First-principles data

We ran LDA on a sheet of Mg$_{2}$VI$_{6}$ (#162) (2 layers) and found that its magnetic moment is 0.33 μB per atom. When the (010) surface of orthorhombic-I ZrO2 (Pbca) (10.0 Å film) is calculated with HSE06, the computed band gap is 5.15 eV. Experimentally, bulk ZrO2 (phase not stated) has a band gap of 5.8 eV. We ran HSE06 on TaMoRhCo (Fmmm) and found that its computed band gap is 0.00 eV. We ran PBEsol+DMFT on a vanadium substitutional on Nb (site 1 of 2) in Nb$_{4}$B$_{2}$SnAs (#187) (1 in 16) and found that its largest lasting moment of a d shell in the paramagnet is 0.167 μB and its largest instantaneous moment of a d shell is 1.817 μB.